DFT results

Zn2CuCdO4 (P2/m), at 8 GPa | r2SCAN meta-GGA | calculated band gap 0.0 eV
Sc6Bi2SbS3 (C2/m), on the lattice of Sc6Bi2SbSe3 | HSE03 | calculated band gap 0.0 eV
elemental fluorine (R-3m), at 4 GPa | HSE06+D3 (remark: doubtful: two programs disagree under rVV10) | calculated band gap 5.6 eV
CuPtPTe2 (Cmc21) | optB88-vdW | calculated band gap 0.0 eV
AlMo2Co3 (P4/mmm), on the lattice of Ti3Mo2Al | HSE06 hybrid DFT | calculated band gap 0.0 eV
ordered Ge0.5Sn0.5PbC (I-4m2) | HSE06 hybrid DFT | calculated band gap 0.0 eV
Pt3TiS8 (C2/m) | HSE06 hybrid DFT | calculated band gap 1.1 eV
C2H8CdI2N4Se2 (P21/c) | HSE06+D3 | calculated band gap 4.1 eV
SrCu2O2 (I41/amd) | HLE16 | calculated band gap 2.4 eV; vs measured: band gap 3.3 eV (298 K)
Cu2Ni4Co (C2/m) | r2SCAN meta-GGA | calculated band gap 0.0 eV
AgSeO3 (P21/m) | DFT-LDA | calculated band gap 0.5 eV
copper vanadium selenide (P-43m), started as P-43m | HSE12s | calculated band gap 1.8 eV